optB88-vdW gives a La$_{\mathrm{Ca}}^{×}$ center in CaLaZn (space group No. 107) (27-atom supercell, elemental reference states) (remark: doubtful: it includes the strain energy of another functional's geometry) a formation energy E$_{f}$ of 0.2 eV.
TM predicts that a neutral Zr vacancy in ZrMoSeTe3 (space group P3m1) (24-atom cell, from the pure elements) (remark: doubtful: it includes the strain energy of another functional's geometry) has a formation energy E$_{f}$ of 4.0 eV.
r²SCAN predicts that a neutral P-on-N antisite in In4NP2As (space group Amm2) (32-atom cell, from the pure elements) has a formation energy E$_{f}$ of -1.7 eV.
PBEsol predicts that a v$_{\mathrm{Ga}}^{×}$ center in YRhGa (space group No. 62) (24-atom supercell, elemental reference states) has a formation energy E$_{f}$ of 2.5 eV.
LDA gives a neutral Ga vacancy (site 3 of 3) in Ca4MgGa3 (space group P4/mmm) (32-atom cell, from the pure elements) (remark: doubtful: it includes the strain energy of another functional's geometry) a formation energy E$_{f}$ of 1.2 eV.
rMS-RPBEl predicts that a v$_{\mathrm{Se}}^{×}$ center (site 2 of 3) in La$_{8}$P$_{3}$Se$_{5}$ (space group No. 166) (32-atom supercell, elemental reference states) (remark: doubtful: it includes the strain energy of another functional's geometry) has a formation energy E$_{f}$ of 4.5 eV.
PBEsol predicts that an As$_{\mathrm{P}}^{×}$ center (site 2 of 3) in InGa$_{6}$P$_{3}$As$_{4}$ (space group No. 160) (42-atom supercell, elemental reference states) (remark: doubtful: it relaxed to a cell whose proportions differ from the given one's by over 8%) has a formation energy E$_{f}$ of 0.2 eV.
HSE06+D3(BJ) gives an In$_{\mathrm{Se}}^{×}$ center (site 7 of 8) in ordered In$_{0.875}$Ga$_{0.125}$Se (space group No. 156) (48-atom supercell, elemental reference states) (remark: doubtful: it includes the strain energy of another functional's geometry) a formation energy E$_{f}$ of 3.6 eV.
MACE-MPA-0 (machine-learned potential) gives a neutral Zn-on-Au antisite in Ba4Rh2AuZn (space group P-6m2) (32-atom cell, from the pure elements) a formation energy E$_{f}$ of 0.1 eV.
vdW-DF2 predicts that a Li$_{\mathrm{i}}^{×}$ center in In$_{2}$GaN$_{3}$ (space group No. 9) (36-atom supercell, elemental reference states) (remark: doubtful: it includes the strain energy of another functional's geometry) has a formation energy E$_{f}$ of 1.3 eV.
r²SCAN gives a C$_{\mathrm{N}}^{×}$ center (site 2 of 5) in Nb$_{6}$WC$_{2}$N$_{5}$ (space group No. 1) (28-atom supercell, elemental reference states) a formation energy E$_{f}$ of 1.8 eV.
PBEsol predicts that a v$_{\mathrm{I}}^{×}$ center in PbFCl-type BaFI (24-atom supercell, elemental reference states) has a formation energy E$_{f}$ of 3.7 eV.
HSE06 predicts that an O$_{\mathrm{i}}^{×}$ center in VGe$_{2}$ (space group No. 139) (V-rich environment, 27 atoms per supercell) (remark: doubtful: it includes the strain energy of another functional's geometry) has a formation energy E$_{f}$ of 2.2 eV.
r²SCAN predicts that a v$_{\mathrm{S}}^{×}$ center (site 2 of 3) in MnGa$_{2}$S$_{3}$Te (space group No. 1) (35-atom supercell, elemental reference states) has a formation energy E$_{f}$ of 3.0 eV.
HSE06 gives a Bi$_{\mathrm{Cu}}^{×}$ center in CuSnBi (space group No. 216) (24-atom supercell, elemental reference states) (remark: doubtful: it includes the strain energy of another functional's geometry) a formation energy E$_{f}$ of 1.7 eV.
r²SCAN+rVV10 gives a Se$_{\mathrm{S}}^{×}$ center (site 1 of 3) in NbW$_{3}$S$_{6}$Se$_{2}$ (space group No. 187) (36-atom supercell, elemental reference states) a formation energy E$_{f}$ of 0.5 eV.
HSE06 gives a v$_{\mathrm{Li}}^{×}$ center in LiLuS$_{2}$ (space group No. 166) (28-atom supercell, elemental reference states) (remark: doubtful: it includes the strain energy of another functional's geometry) a formation energy E$_{f}$ of 4.1 eV.
PBEsol gives a v$_{\mathrm{Sc}}^{×}$ center in ScHfAg$_{4}$ (space group No. 123) (24-atom supercell, elemental reference states) a formation energy E$_{f}$ of 2.8 eV.
r²SCAN predicts that a v$_{\mathrm{Rb}}^{×}$ center (site 1 of 3) in FrRb$_{3}$Te$_{2}$ (space group No. 115) (24-atom supercell, elemental reference states) has a formation energy E$_{f}$ of 2.7 eV.
optPBE-vdW predicts that a neutral Cu-on-Ge antisite in Cu3Ge (space group P63/mmc) (24-atom cell, Cu-rich) has a formation energy E$_{f}$ of 0.0 eV.
HSE06 predicts that a Cu$_{\mathrm{N}}^{×}$ center in Zr$_{4}$CuC$_{2}$N (space group No. 166) (32-atom supercell, elemental reference states) (remark: doubtful: it includes the strain energy of another functional's geometry) has a formation energy E$_{f}$ of 5.4 eV.
PBEsol predicts that a Pt$_{\mathrm{Sc}}^{×}$ center in ScPt$_{3}$Al$_{2}$ (space group No. 194) (48-atom supercell, elemental reference states) (remark: doubtful) has a formation energy E$_{f}$ of 3.1 eV.
r²SCAN predicts that a Mn$_{\mathrm{Pt}}^{×}$ center (5-fold site) in Ba$_{2}$MnPt$_{3}$Sn$_{4}$ (space group No. 115) (30-atom supercell, elemental reference states) has a formation energy E$_{f}$ of 1.6 eV.
SCAN gives a v$_{\mathrm{In}}^{×}$ center (site 2 of 4) in In$_{2}$AlAs$_{2}$Sb (space group No. 1) (24-atom supercell, elemental reference states) (remark: doubtful: it includes the strain energy of another functional's geometry) a formation energy E$_{f}$ of 2.6 eV.
vdW-DF predicts that a F$_{\mathrm{i}}^{×}$ center in Ga$_{5}$AlN$_{6}$ (space group No. 21) (24-atom supercell, elemental reference states) (remark: doubtful: it includes the strain energy of another functional's geometry) has a formation energy E$_{f}$ of 2.0 eV.
r²SCAN predicts that a v$_{\mathrm{O}}^{×}$ center in Cu$_{6}$BiO$_{8}$ (space group No. 225) (30-atom supercell, elemental reference states) has a formation energy E$_{f}$ of 2.2 eV.
r²SCAN+D4 predicts that a v$_{\mathrm{Se}}^{×}$ center (site 2 of 4) in ordered Cd$_{0.2}$Hg$_{0.8}$S$_{0.2}$Se$_{0.8}$ (space group No. 44) (30-atom supercell, elemental reference states) has a formation energy E$_{f}$ of 2.0 eV.
LAK gives a v$_{\mathrm{N}}^{×}$ center (site 3 of 6) in Ga$_{2}$AlN$_{3}$ (space group No. 6) (24-atom supercell, elemental reference states) (remark: doubtful: it includes the strain energy of another functional's geometry) a formation energy E$_{f}$ of 4.5 eV.
r²SCAN-L gives a Rh$_{\mathrm{Cu}}^{×}$ center in CuRhF$_{6}$ (space group No. 148) (32-atom supercell, elemental reference states) (remark: doubtful: it includes the strain energy of another functional's geometry) a formation energy E$_{f}$ of -0.4 eV.
SevenNet-l3i5 (machine-learned potential) gives a v$_{\mathrm{Zn}}^{×}$ center (14-fold site) in MgCu$_{2}$Zn$_{10}$ (space group No. 2) (26-atom supercell, elemental reference states) a formation energy E$_{f}$ of 0.6 eV.
r²SCAN gives a v$_{\mathrm{Ca}}^{×}$ center (site 1 of 2) in Ca$_{8}$As$_{5}$S (space group No. 82) (28-atom supercell, elemental reference states) (remark: doubtful: a reported test of magnetic order or of stability may not show what is said of it) a formation energy E$_{f}$ of 3.0 eV.
r²SCAN predicts that a Mo$_{\mathrm{Ta}}^{×}$ center (site 1 of 2) in Ta$_{2}$W$_{2}$MoSi$_{10}$ (space group No. 42) (45-atom supercell, elemental reference states) has a formation energy E$_{f}$ of -0.2 eV.